Relaxed structures from a DFT study of interstitial Au in B4C (Cm)

They can include metastable forms and reference structures, such as a clean host or a free molecule. Learned potentials proposed many of the starting structures, and made any amorphous part.

A periodic cell (AuB96C24, charge +2, net moment 1 μB), relaxed in r2SCAN with forces of up to 0.39 eV/Å left:
121
Lattice="-4.8622 0 8.8409 -8.7521 -5.594 -0.0004 8.7521 -5.594 0.0004" pbc="T T T"
B 0.893 -9.711 0.471
B 0.881 -7.002 0.511
B -3.488 -6.932 0.522
B 5.254 -6.925 0.508
B -3.487 -4.197 0.522
B 5.257 -4.214 0.512
B 0.879 -4.133 0.509
B 0.888 -1.417 0.476
B -0.566 -10.21 1.329
B -1.99 -9.262 1.32
B -1.977 -7.471 1.329
B -6.357 -6.48 1.295
B 2.389 -6.472 1.331
B 2.391 -4.671 1.329
B -6.356 -4.645 1.281
B -1.977 -3.664 1.328
B -1.99 -1.87 1.315
B -4.932 -7.46 1.416
B 3.812 -7.459 1.414
B -0.562 -6.477 1.419
B -0.564 -4.659 1.417
B -4.93 -3.672 1.413
B 3.814 -3.678 1.422
B -0.563 -0.901 1.355
B 0.95 -9.714 2.204
B 0.957 -1.41 2.205
B -3.42 -9.789 2.256
B -3.407 -6.95 2.257
B 0.95 -6.993 2.258
B 5.327 -6.945 2.252
B -3.408 -4.186 2.258
B 0.952 -4.15 2.255
B -8.897 -5.514 2.73
B -6.837 -5.536 2.669
B -2.541 -8.368 2.779
B 1.819 -5.571 2.776
B -2.546 -2.764 2.776
B -4.333 -8.373 2.887
B 0.032 -5.571 2.892
B -4.339 -2.77 2.89
C 1.073 -8.377 3.082
C -3.199 -5.57 3.056
C 5.404 -5.573 3.063
C 1.079 -2.769 3.082
B -4.529 -5.59 3.5
B 4.062 -5.585 3.521
B -0.278 -2.813 3.538
B -0.273 -8.338 3.563
C -5.84 -5.524 4.034
C -1.61 -8.343 4.077
C 2.753 -5.579 4.073
C -9.748 -5.462 4.111
C -1.608 -2.767 4.073
C -5.051 -8.388 4.377
B 1.952 -8.353 4.403
B -2.395 -5.565 4.409
C -0.674 -5.565 4.388
B 6.209 -5.583 4.416
B 1.973 -2.828 4.403
C -5.056 -2.75 4.382
Au -7.821 -5.865 4.656
B -1.569 -9.714 4.914
B -5.813 -6.987 4.945
B -1.54 -6.996 4.937
B 2.822 -6.926 4.931
B -5.849 -4.154 4.925
B 2.845 -4.238 4.93
B -1.54 -4.13 4.936
B -1.585 -1.421 4.943
B -4.417 -9.278 5.76
B -4.368 -7.484 5.775
B 1.391 -7.433 5.844
B -2.974 -6.471 5.845
B -0.032 -6.466 5.757
B -2.982 -4.657 5.839
B -0.031 -4.679 5.753
B -4.389 -3.655 5.768
B 1.406 -3.731 5.839
B -4.434 -1.865 5.759
B -3.028 -10.259 5.856
B -7.306 -7.581 5.946
B -7.343 -3.616 5.885
B -3.047 -0.877 5.853
B -8.836 -4.492 5.951
B -8.865 -6.76 6.125
B -1.536 -9.739 6.7
B -5.8 -6.966 6.712
B -1.464 -6.987 6.681
B 2.9 -6.938 6.68
B -5.83 -4.189 6.686
B -1.468 -4.151 6.682
B 2.917 -4.214 6.682
B -1.592 -1.406 6.725
B -4.941 -8.379 7.207
B -0.595 -5.568 7.204
B -4.969 -2.766 7.2
B -11.2 -5.557 7.322
B -9.395 -5.567 7.272
B -2.391 -5.569 7.318
B -6.753 -2.755 7.332
B -6.727 -8.397 7.365
C -1.335 -8.356 7.505
C -5.733 -5.574 7.503
C 3.025 -5.57 7.498
C -1.347 -2.797 7.525
B -2.674 -8.34 7.981
B -7.065 -5.557 8.032
B 1.682 -5.579 7.983
B -2.692 -2.803 7.986
C -4.009 -8.355 8.483
C -8.41 -5.562 8.528
C 0.347 -5.567 8.492
C -4.029 -2.776 8.482
B -4.847 -11.164 8.791
B -9.222 -8.369 8.832
C -7.488 -8.373 8.812
B -0.466 -8.365 8.822
C -11.896 -5.558 8.779
B -4.854 -5.569 8.827
C -3.121 -5.567 8.802
C -7.493 -2.763 8.803

A periodic cell (AuB96C24, charge -1), relaxed in r2SCAN with forces of up to 0.13 eV/Å left:
121
Lattice="-4.8622 0 8.8409 -8.7521 -5.594 -0.0004 8.7521 -5.594 0.0004" pbc="T T T"
C -7.037 -5.599 0.006
C 1.713 -5.589 0.007
B -4.377 -2.798 0.01
C -2.61 -2.799 0.024
B -0.005 -11.163 0.052
B -0.007 -5.627 0.052
B -3.461 -6.919 0.462
B 5.257 -6.93 0.484
B -3.494 -4.261 0.486
B 5.295 -4.271 0.46
B 0.861 -1.434 0.548
B 0.875 -9.75 0.556
B 0.879 -7.034 0.559
B 0.857 -4.162 0.552
B -1.994 -9.297 1.329
B -1.994 -7.493 1.327
B -4.928 -7.475 1.396
B 3.803 -7.476 1.416
B -6.37 -6.502 1.352
B 2.381 -6.49 1.36
B -6.369 -4.704 1.356
B 2.38 -4.691 1.351
B -4.949 -3.713 1.416
B -2.011 -3.708 1.363
B 3.823 -3.714 1.398
B -2.009 -1.895 1.359
B -0.575 -10.273 1.459
B -0.575 -6.508 1.465
B -0.585 -4.69 1.452
B -0.583 -0.905 1.457
B -3.43 -6.962 2.234
B 5.321 -4.23 2.232
B 0.944 -9.775 2.294
B 0.945 -7.005 2.296
B 5.299 -6.965 2.255
B -3.455 -4.225 2.254
B 0.935 -4.168 2.291
B 0.939 -1.427 2.288
B -2.585 -8.393 2.752
B -6.934 -5.604 2.805
B 1.816 -5.581 2.807
B -2.595 -2.797 2.784
B -4.363 -8.393 2.87
B -8.74 -5.609 2.92
B 0.009 -5.582 2.919
B -4.382 -2.8 2.889
C 1.078 -8.389 3.105
C -3.316 -5.594 3.072
C 5.44 -5.597 3.072
C 1.048 -2.797 3.124
B -0.3 -8.39 3.515
B -4.643 -5.614 3.574
B 4.11 -5.573 3.572
B -0.305 -2.798 3.577
C -1.648 -8.39 4.046
C -5.973 -5.636 4.068
C 2.78 -5.549 4.067
C -1.656 -2.797 4.062
C -5.084 -8.389 4.383
C -9.509 -5.637 4.385
B -2.48 -5.573 4.402
B 6.274 -5.621 4.405
C -0.76 -5.547 4.385
B -6.747 -2.802 4.357
C -5.121 -2.797 4.415
B 1.926 -2.798 4.44
B -1.64 -9.778 4.918
B -1.64 -7.004 4.916
B -1.616 -4.128 4.94
B -1.61 -1.467 4.94
B -5.94 -6.968 4.95
B 2.86 -6.907 4.955
B -5.89 -4.284 4.958
B 2.817 -4.22 4.951
B -4.441 -9.288 5.748
B -4.441 -7.497 5.746
B -0.16 -6.298 5.746
B -8.908 -4.894 5.747
B -3.05 -10.298 5.839
B -8.881 -6.611 5.787
B -3.052 -6.481 5.841
B -3.038 -4.668 5.838
B -0.13 -4.582 5.786
B -4.416 -3.705 5.766
B -4.415 -1.891 5.764
B -3.036 -0.924 5.843
Au 0.447 -8.393 5.931
B -7.388 -7.493 5.876
B 1.364 -3.691 5.879
B 1.506 -6.685 6.042
B -7.247 -4.501 6.047
B -1.56 -9.817 6.697
B -5.84 -6.953 6.714
B -1.561 -6.962 6.694
B 2.914 -4.232 6.712
B -1.565 -4.142 6.703
B -1.562 -1.45 6.701
B -5.734 -4.298 6.778
B -5.737 -1.297 6.776
B -4.989 -8.39 7.213
B -4.934 -2.799 7.205
B -6.771 -8.391 7.331
B -11.216 -5.619 7.34
B -9.45 -5.648 7.254
B -2.465 -5.57 7.34
B -0.698 -5.538 7.254
C -1.383 -8.39 7.521
B 1.67 -5.798 7.497
B -7.086 -5.395 7.497
B -6.671 -2.799 7.453
C -1.379 -2.796 7.534
C -5.608 -5.642 7.576
C 3.146 -5.544 7.573
B -2.719 -8.39 8.013
B -2.7 -2.798 8.043
C -8.346 -5.585 8.406
C 0.409 -5.607 8.402
C -4.049 -8.389 8.524
C -4.034 -2.8 8.538
B -9.209 -8.394 8.822
C -7.487 -8.39 8.8

A periodic cell (AuB96C24, charge +3), relaxed in HSE06 with forces of up to 0.39 eV/Å left:
121
Lattice="-4.8622 0 8.8409 -8.7521 -5.594 -0.0004 8.7521 -5.594 0.0004" pbc="T T T"
B 0.882 -9.759 0.511
B -3.49 -6.972 0.508
B 0.886 -7.049 0.51
B 5.16 -6.942 0.509
B -3.592 -4.266 0.505
B 0.905 -4.18 0.509
B 5.264 -4.239 0.508
B 0.907 -1.437 0.508
B -1.983 -9.302 1.327
B -1.983 -7.507 1.325
B -6.337 -6.495 1.324
B 2.365 -6.514 1.324
B -6.387 -4.7 1.321
B 2.415 -4.718 1.323
B -2.085 -3.819 1.253
B -2.084 -1.801 1.257
B -0.557 -10.273 1.417
B -4.925 -7.493 1.417
B 3.751 -7.493 1.399
B -0.557 -6.53 1.419
B -0.582 -4.763 1.371
B -5.002 -3.717 1.4
B 3.828 -3.717 1.42
B -0.577 -0.856 1.377
B 0.953 -9.765 2.263
B -7.688 -7.008 2.291
B -3.415 -6.981 2.253
B 0.952 -7.039 2.262
B 5.238 -6.961 2.255
B -3.514 -4.25 2.252
B 1.065 -4.197 2.295
B 5.338 -4.23 2.253
Au -0.722 -2.817 2.596
B -2.533 -8.403 2.772
B -6.913 -5.575 2.787
B 1.837 -5.633 2.788
B -4.311 -8.402 2.884
B -8.711 -5.587 2.888
B 0.04 -5.623 2.889
B -4.486 -2.809 2.881
B -2.801 -2.807 2.937
C 1.085 -8.402 3.082
C -3.306 -5.617 3.082
C 5.445 -5.595 3.085
C 1.231 -2.801 3.145
B -4.647 -5.592 3.548
B 4.103 -5.617 3.55
B -0.26 -8.403 3.553
C -1.597 -8.403 4.071
C -5.978 -5.589 4.082
C 2.772 -5.621 4.082
C -1.96 -2.817 4.239
B -6.62 -8.402 4.404
C -4.977 -8.4 4.403
B 1.923 -8.404 4.419
C -9.473 -5.602 4.357
B -2.45 -5.624 4.404
C -0.723 -5.603 4.358
B 6.305 -5.593 4.405
C -5.123 -2.809 4.398
B 0.403 -2.781 4.733
B -1.556 -9.767 4.921
B -1.552 -7.039 4.92
B 2.805 -6.977 4.947
B -5.857 -6.925 4.942
B 2.889 -4.286 4.942
B -5.945 -4.235 4.946
B -1.656 -4.169 4.956
B -1.654 -1.461 4.958
B -8.873 -6.577 5.665
B -0.039 -6.481 5.725
B -8.792 -4.733 5.72
B -0.124 -4.642 5.668
B -2.983 -10.289 5.85
B -4.394 -9.31 5.766
B -7.299 -7.496 5.841
B -4.389 -7.502 5.767
B 1.362 -7.489 5.843
B -7.39 -3.722 5.844
B -4.449 -3.712 5.771
B 1.442 -3.704 5.838
B -4.448 -1.912 5.768
B -2.981 -6.52 5.853
B -3.04 -4.724 5.871
B -3.036 -0.899 5.873
B -5.82 -6.96 6.699
B -1.452 -7.017 6.668
B 2.874 -6.986 6.693
B 2.925 -4.25 6.697
B -10.208 -4.195 6.671
B -5.878 -4.225 6.692
B -1.519 -4.181 6.702
B -1.522 -1.438 6.703
B -4.975 -8.402 7.217
B -9.348 -5.642 7.189
B -0.592 -5.57 7.186
B -5 -2.808 7.216
B -6.758 -8.402 7.342
B -11.149 -5.598 7.324
B -2.398 -5.614 7.321
B -6.807 -2.809 7.323
C -1.336 -8.399 7.473
C -5.729 -5.604 7.511
C 3.022 -5.606 7.509
C -1.357 -2.809 7.508
B -2.681 -8.402 7.967
B -7.066 -5.576 8.018
B 1.686 -5.634 8.019
B -2.703 -2.809 7.986
C -4.022 -8.403 8.487
C -8.423 -5.615 8.481
C 0.329 -5.595 8.483
C -4.04 -2.808 8.502
C -7.5 -8.401 8.806
B -0.516 -8.402 8.816
C -11.869 -5.599 8.806
B -4.833 -5.615 8.811
C -3.115 -5.611 8.805
C -7.537 -2.81 8.815
B -0.479 -2.809 8.828
B -4.836 -0.006 8.813

A periodic cell (AuB96C24, charge +2, net moment 1 μB), relaxed in HSE06 with forces of up to 0.43 eV/Å left:
121
Lattice="-4.8622 0 8.8409 -8.7521 -5.594 -0.0004 8.7521 -5.594 0.0004" pbc="T T T"
B 0.853 -9.727 0.515
B 0.851 -7.053 0.514
B 5.247 -6.959 0.521
B -3.401 -6.943 0.459
B -3.507 -4.229 0.52
B 0.811 -4.188 0.486
B 5.356 -4.247 0.458
B 0.813 -1.406 0.487
B -1.955 -9.278 1.333
B -1.955 -7.507 1.33
B -4.792 -7.089 1.325
B -6.372 -6.304 1.297
B 2.373 -4.893 1.29
B 3.963 -4.103 1.316
B -2.012 -3.697 1.343
B -2.008 -1.9 1.341
B -0.569 -10.255 1.422
B 3.809 -7.497 1.434
B 2.353 -6.594 1.374
B -0.573 -6.521 1.422
B -0.604 -4.702 1.421
B -6.397 -4.6 1.369
B -4.946 -3.686 1.436
B -0.602 -0.886 1.425
Au 2.533 -2.809 1.803
B 0.911 -9.731 2.28
B 0.907 -7.048 2.279
B 5.317 -6.966 2.273
B -7.908 -6.936 2.312
B -3.37 -6.939 2.277
B -3.437 -4.218 2.273
B 0.84 -4.249 2.309
B 5.381 -4.245 2.275
B -2.522 -8.389 2.781
B 1.779 -5.648 2.805
B -6.97 -5.538 2.806
B -2.58 -2.796 2.791
B -0.017 -5.638 2.916
B -8.766 -5.544 2.918
B -4.36 -2.794 2.904
B -4.249 -8.385 2.97
C 1.057 -8.389 3.118
C -3.281 -5.578 3.109
C 5.472 -5.605 3.11
C 0.986 -2.789 3.183
B -0.274 -8.391 3.618
B -4.637 -5.578 3.573
B 4.115 -5.609 3.575
B -0.372 -2.8 3.584
C -1.62 -8.39 4.094
C -5.989 -5.591 4.065
C 2.762 -5.593 4.063
C -1.681 -2.795 4.11
C -5.053 -8.389 4.418
B -11.186 -5.595 4.435
C -9.471 -5.583 4.406
B -2.433 -5.592 4.434
C -0.721 -5.604 4.406
B -6.807 -2.797 4.421
C -5.084 -2.797 4.39
B 1.912 -2.795 4.477
B -5.939 -6.95 4.939
B 2.815 -6.955 4.938
B -5.939 -4.231 4.938
B 2.811 -4.236 4.939
B -1.574 -9.749 4.954
B -1.575 -7.033 4.954
B -1.573 -4.162 4.958
B -1.574 -1.432 4.958
B -4.43 -9.294 5.761
B -4.428 -7.491 5.76
B -8.814 -6.492 5.768
B -0.064 -6.499 5.763
B -8.814 -4.692 5.762
B -0.06 -4.698 5.765
B -4.436 -3.698 5.755
B -4.434 -1.9 5.753
B -3.009 -10.275 5.86
B -7.383 -7.473 5.868
B 1.37 -7.478 5.85
B -3.01 -6.501 5.861
B -3.012 -4.686 5.862
B -7.385 -3.703 5.853
B 1.368 -3.708 5.871
B -3.014 -0.901 5.867
B -1.493 -9.758 6.697
B -5.858 -6.965 6.68
B -1.495 -7.02 6.696
B 2.891 -6.965 6.683
B -5.865 -4.22 6.682
B -1.492 -4.178 6.698
B 2.892 -4.219 6.681
B -1.495 -1.413 6.698
B -4.984 -8.389 7.198
B -9.373 -5.585 7.212
B -0.62 -5.6 7.211
B -5.005 -2.796 7.194
B -6.756 -8.389 7.315
B -11.171 -5.578 7.327
B -2.418 -5.606 7.325
B -6.79 -2.795 7.325
C -1.354 -8.389 7.521
C -5.72 -5.601 7.496
C 3.036 -5.584 7.497
C -1.336 -2.795 7.519
B -7.069 -5.552 7.933
B 1.686 -5.638 7.931
B -2.719 -2.795 7.875
B -2.704 -8.389 7.976
C -4.049 -8.392 8.485
C -8.394 -5.564 8.472
C 0.361 -5.625 8.469
C -4.044 -2.795 8.478
B -4.887 -11.161 8.826
B -9.182 -8.393 8.796
C -7.45 -8.391 8.799
B -0.487 -8.391 8.838
C -11.923 -5.574 8.799
B -4.89 -5.621 8.824
C -3.177 -5.616 8.794
C -7.515 -2.797 8.818

A periodic cell (AuB96C24, charge +1), relaxed in HSE06 with forces of up to 0.13 eV/Å left:
121
Lattice="-4.8622 0 8.8409 -8.7521 -5.594 -0.0004 8.7521 -5.594 0.0004" pbc="T T T"
B 0.845 -9.723 0.518
B 0.846 -7.058 0.518
B 5.244 -6.956 0.52
B -3.41 -6.939 0.466
B -3.506 -4.231 0.519
B 0.825 -4.189 0.499
B 5.352 -4.249 0.462
B 0.828 -1.401 0.499
B -1.961 -9.277 1.336
B -1.963 -7.504 1.333
B -4.798 -7.142 1.331
B -6.337 -6.285 1.283
B 2.427 -4.914 1.274
B 3.961 -4.053 1.319
B -2.013 -3.696 1.344
B -2.013 -1.898 1.343
B -0.574 -10.255 1.421
B 3.803 -7.499 1.43
B 2.342 -6.601 1.364
B -0.575 -6.523 1.422
B -0.601 -4.701 1.422
B -6.41 -4.592 1.359
B -4.949 -3.688 1.431
B -0.601 -0.887 1.425
Au 2.48 -2.807 1.812
B 0.907 -9.732 2.276
B 0.906 -7.048 2.275
B 5.31 -6.966 2.272
B -7.911 -6.941 2.312
B -3.382 -6.934 2.271
B 5.373 -4.252 2.27
B -3.441 -4.22 2.27
B 0.835 -4.241 2.317
B -2.539 -8.39 2.782
B 1.787 -5.645 2.79
B -6.965 -5.54 2.791
B -2.591 -2.796 2.79
B -4.279 -8.388 2.933
B -8.763 -5.552 2.913
B -0.011 -5.634 2.914
B -4.366 -2.796 2.898
C 1.053 -8.39 3.116
C -3.273 -5.58 3.112
C 5.478 -5.605 3.113
C 0.952 -2.79 3.226
B -4.637 -5.595 3.545
B 4.115 -5.591 3.548
B -0.282 -8.392 3.603
B -0.389 -2.797 3.637
C -1.623 -8.39 4.092
C -5.985 -5.591 4.057
C 2.766 -5.593 4.057
C -1.711 -2.796 4.117
C -5.055 -8.388 4.414
B 1.944 -8.391 4.417
B -11.181 -5.599 4.435
C -9.468 -5.583 4.406
B -2.429 -5.59 4.434
C -0.716 -5.602 4.406
C -5.084 -2.796 4.388
B -6.836 -8.389 4.484
B -5.936 -6.95 4.937
B 2.817 -6.954 4.932
B -5.934 -4.232 4.931
B 2.817 -4.234 4.936
B -1.573 -9.749 4.952
B -1.57 -7.031 4.951
B -1.578 -4.161 4.964
B -1.575 -1.432 4.964
B -4.426 -9.291 5.759
B -4.425 -7.492 5.758
B 1.37 -7.478 5.846
B -8.812 -6.495 5.769
B -0.061 -6.495 5.761
B -8.814 -4.693 5.76
B -0.059 -4.694 5.768
B -7.382 -3.706 5.847
B -4.435 -3.697 5.755
B -4.434 -1.899 5.753
B -3.006 -10.277 5.856
B -7.377 -7.475 5.874
B -3.006 -6.503 5.856
B -3.012 -4.689 5.866
B 1.375 -3.707 5.876
B -3.012 -0.901 5.868
B -1.493 -9.76 6.695
B -5.854 -6.965 6.681
B -1.492 -7.021 6.694
B 2.89 -6.965 6.68
B -5.863 -4.22 6.679
B -1.494 -4.176 6.705
B 2.899 -4.219 6.68
B -1.492 -1.416 6.705
B -4.982 -8.389 7.195
B -9.369 -5.586 7.211
B -0.617 -5.599 7.211
B -5.006 -2.795 7.192
B -6.75 -8.39 7.32
B -11.169 -5.577 7.326
B -2.417 -5.611 7.326
B -6.791 -2.796 7.321
C -1.358 -8.39 7.521
C -5.711 -5.599 7.497
C 3.043 -5.585 7.496
C -1.337 -2.796 7.53
B -7.061 -5.557 7.935
B 1.694 -5.634 7.931
B -2.712 -2.796 7.916
B -2.707 -8.389 7.984
C -4.053 -8.389 8.484
C -8.387 -5.563 8.467
C 0.369 -5.625 8.465
C -4.054 -2.794 8.472
B -4.88 -11.164 8.828
B -9.167 -8.394 8.817
C -7.453 -8.389 8.792
C -11.913 -5.557 8.804
B -4.88 -5.617 8.829
C -3.162 -5.629 8.803
B -9.239 -2.798 8.836
C -7.515 -2.795 8.818

A periodic cell (AuB96C24, net moment 1 μB), relaxed in HSE06 with forces of up to 0.14 eV/Å left:
121
Lattice="-4.8622 0 8.8409 -8.7521 -5.594 -0.0004 8.7521 -5.594 0.0004" pbc="T T T"
B -0.001 -11.141 0.005
B -4.335 -8.338 0.033
B -0.048 -5.561 0.015
B -4.404 -2.853 0.007
C -2.614 -2.882 0.001
B 5.829 -4.121 0.34
B 5.312 -7.114 0.449
B 0.889 -9.72 0.547
B 0.845 -6.994 0.535
B -3.479 -6.896 0.536
Au 4.037 -5.125 0.529
B -3.51 -4.241 0.545
B 0.826 -4.121 0.544
B 0.877 -1.393 0.535
B 3.805 -7.504 1.438
B -4.93 -7.392 1.438
B -1.986 -7.401 1.399
B 2.322 -6.471 1.382
B -6.37 -6.447 1.356
B -6.366 -4.674 1.366
B -2.01 -3.704 1.371
B -1.976 -1.902 1.351
B -0.56 -0.871 1.445
B -0.51 -10.229 1.49
B -1.868 -9.196 1.495
B -0.584 -6.45 1.465
B -0.605 -4.663 1.455
B 2.242 -4.547 1.505
B -4.949 -3.708 1.457
B 3.63 -3.466 1.642
B -3.364 -9.744 2.267
B 0.981 -9.737 2.297
B -7.805 -6.983 2.285
B 0.922 -6.987 2.3
B 5.34 -6.956 2.265
B -3.414 -6.905 2.298
B -3.439 -4.199 2.29
B 0.847 -4.125 2.334
B -2.536 -8.324 2.827
B -6.921 -5.568 2.808
B 1.767 -5.557 2.845
B -2.561 -2.776 2.804
B -8.709 -5.567 2.926
B -0.021 -5.57 2.922
B -4.353 -2.772 2.918
B -4.333 -8.334 2.957
C 1.081 -8.361 3.117
C 5.468 -5.556 3.088
C -3.314 -5.549 3.119
C 1.049 -2.747 3.136
B -0.261 -8.37 3.601
B -4.654 -5.56 3.59
B 4.122 -5.555 3.599
B -0.29 -2.742 3.616
C -1.603 -8.363 4.103
C -5.987 -5.563 4.1
C 2.772 -5.559 4.093
C -1.632 -2.772 4.102
B -2.424 -11.165 4.426
B -6.809 -8.365 4.44
B 1.956 -8.357 4.436
C -5.071 -8.346 4.427
C -9.448 -5.568 4.412
B -2.448 -5.564 4.422
C -0.744 -5.578 4.38
C -5.074 -2.768 4.41
B -1.592 -7.011 4.928
B -1.559 -9.73 4.957
B -5.938 -6.923 4.953
B 2.818 -6.92 4.972
B -5.93 -4.201 4.953
B 2.825 -4.198 4.969
B -1.57 -4.135 4.954
B -1.566 -1.412 4.961
B -0.075 -6.497 5.684
B -4.429 -9.26 5.785
B -4.44 -7.461 5.766
B -8.806 -6.471 5.777
B -3.031 -6.483 5.831
B -8.804 -4.673 5.774
B -0.057 -4.692 5.75
B -4.429 -3.662 5.769
B -4.439 -1.863 5.781
B -3.004 -10.256 5.86
B -7.374 -7.45 5.86
B 1.371 -7.456 5.858
B -3.012 -4.658 5.853
B -7.374 -3.674 5.86
B 1.379 -3.68 5.873
B -3.007 -0.882 5.865
B -1.543 -7.032 6.647
B -5.854 -9.787 6.722
B -1.494 -9.754 6.698
B -10.24 -6.995 6.708
B -5.85 -6.923 6.69
B 2.885 -6.908 6.732
B -5.857 -4.182 6.695
B -1.484 -4.158 6.693
B -0.625 -5.676 7.093
B -4.985 -8.349 7.222
B -9.367 -5.571 7.223
B -4.989 -2.757 7.219
B -6.761 -8.304 7.327
B -11.162 -5.57 7.339
B -2.457 -5.594 7.29
B -6.778 -2.783 7.337
C -1.372 -8.386 7.514
C -5.744 -5.555 7.517
C 3.006 -5.553 7.55
C -1.339 -2.781 7.544
B -2.714 -8.373 7.998
B -7.092 -5.548 7.976
B -2.697 -2.758 8.004
C 0.448 -6.124 8.107
B 1.657 -5.295 8.166
C -4.045 -8.351 8.526
C -8.417 -5.563 8.511
C -4.04 -2.763 8.516
C -7.469 -8.212 8.81
C -11.883 -5.556 8.834
C -3.235 -5.58 8.799

A periodic cell (AuB96C24, charge -1), relaxed in HSE06:
121
Lattice="-4.8622 0 8.8409 -8.7521 -5.594 -0.0004 8.7521 -5.594 0.0004" pbc="T T T"
B 4.359 -8.391 0.021
B 0.817 -9.721 0.52
B 0.821 -7.058 0.52
B 5.244 -6.967 0.531
B -3.456 -6.906 0.536
B 5.298 -4.281 0.537
B -3.505 -4.218 0.53
B 0.795 -4.184 0.496
B 0.795 -1.407 0.494
B -1.984 -9.295 1.344
B -1.985 -7.485 1.342
B -6.484 -6.298 1.327
B 2.272 -4.891 1.327
B -2.013 -3.691 1.327
B -2.013 -1.902 1.324
B -0.604 -10.262 1.419
B 2.301 -6.606 1.367
B -0.603 -6.516 1.421
B -0.617 -4.702 1.418
B -6.452 -4.583 1.364
B -0.618 -0.887 1.419
B 3.796 -7.492 1.457
B -4.956 -3.692 1.458
Au 2.862 -2.794 1.512
B -4.816 -6.694 1.623
B 3.937 -4.49 1.627
B 0.868 -9.735 2.282
B 0.869 -7.043 2.28
B 5.342 -6.952 2.293
B -3.407 -4.232 2.291
B 0.871 -4.222 2.276
B 0.871 -1.367 2.274
B -3.301 -9.891 2.355
B -3.304 -6.889 2.354
B -2.502 -8.391 2.784
B 1.735 -5.647 2.833
B -7.017 -5.538 2.831
B -2.558 -2.795 2.792
B -8.785 -5.568 2.921
B -0.033 -5.618 2.921
B -4.34 -2.796 2.912
B -4.244 -8.389 3.027
C 1.055 -8.389 3.113
B -4.656 -5.793 3.072
B 4.094 -5.398 3.072
C 1.053 -2.795 3.1
C 5.573 -5.638 3.155
C -3.178 -5.545 3.152
B -0.268 -8.391 3.622
B -0.286 -2.796 3.591
C -5.915 -5.605 3.982
C 2.837 -5.585 3.985
C -1.604 -8.392 4.118
C -1.617 -2.795 4.103
B -6.803 -8.39 4.429
C -5.043 -8.39 4.445
C -9.473 -5.588 4.43
C -0.719 -5.597 4.43
B -6.776 -2.799 4.402
C -5.058 -2.796 4.384
B -2.436 -5.567 4.472
B -2.437 -0.03 4.473
B -5.924 -6.93 4.904
B 2.861 -6.92 4.882
B -5.888 -4.269 4.881
B 2.83 -4.258 4.905
B -1.574 -9.756 4.972
B -1.57 -7.025 4.968
B -1.556 -4.156 4.977
B -1.552 -1.437 4.978
B -4.428 -1.898 5.749
B -4.443 -9.298 5.782
B -7.379 -7.476 5.835
B -4.442 -7.488 5.78
B 1.393 -7.475 5.816
B -8.804 -6.487 5.779
B -0.052 -6.498 5.773
B -8.806 -4.69 5.77
B -0.051 -4.703 5.777
B -7.36 -3.712 5.817
B -4.428 -3.699 5.751
B 1.374 -3.712 5.835
B -3.014 -10.284 5.875
B -3.012 -6.498 5.876
B -3.005 -4.678 5.882
B -3.005 -0.914 5.885
B -1.495 -9.761 6.711
B -5.884 -6.965 6.675
B -1.493 -7.02 6.708
B 2.89 -6.96 6.655
B -5.862 -4.228 6.652
B -1.487 -4.18 6.716
B 2.867 -4.223 6.674
B -1.484 -1.411 6.716
B -5.027 -8.39 7.204
B -9.367 -5.581 7.227
B -0.614 -5.604 7.226
B -5.018 -2.797 7.173
B -6.814 -8.392 7.311
B -11.172 -5.58 7.342
B -2.419 -5.608 7.342
B -6.795 -2.797 7.292
C -1.38 -8.39 7.544
C -5.741 -5.596 7.492
C 3.009 -5.592 7.493
C -1.35 -2.795 7.529
B -2.734 -2.795 7.923
B -2.736 -8.39 7.995
B -7.073 -5.571 7.991
B 1.68 -5.612 7.997
C -4.089 -8.39 8.483
C 0.347 -5.635 8.489
C -8.405 -5.549 8.489
C -4.08 -2.795 8.466
B -9.183 -8.395 8.789
C -7.556 -8.389 8.839
B -4.906 -5.618 8.825
C -3.189 -5.637 8.811
B 3.845 -5.57 8.824
C -11.943 -5.545 8.81
C -7.517 -2.794 8.807
